First-principles data

optPBE-vdW run on Ca2La3Sn3 (space group P63/mcm), neutral H interstitial, 32-atom cell, from the pure elements (remark: doubtful: it includes the strain energy of another functional's geometry) finished: formation enthalpy = -0.98 eV
PET-OMat-S (machine-learned potential) run on HgLi2Br4 (space group I-4) finished: B_0 = 11 GPa
r2SCAN run on Pt2B (space group P6_3/mmc) finished: density of states within about 0.4 eV of the Fermi energy = 0.467 states/eV per atom
optPBE-vdW run on KOsF6 (space group R-3) finished: net spin moment = 0.38 μ_B/atom
vdW-DF3-opt1 run on β-Nb2C(10-10) surface, film thickness 20.2 Å finished: work function = 3.87 eV
MACE-MPA-0 (machine-learned potential) run on ZnSrO2 (space group Pna2_1) finished: B_0 = 76 GPa
r2SCAN+rVV10 run on 1T-ZrTe2 (space group P-3m1), Mg substituting for Zr, 1 in 9 finished: substitution energy E_sub = 2.03 eV
AM05 run on Ag2NiCo5 (space group Cm), Au-for-Ag substitution (next to 2 Ag and 11 Co), on 1 of 6 sublattice sites (remark: doubtful: it includes the strain energy of another functional's geometry) finished: substitution energy E_sub = -0.43 eV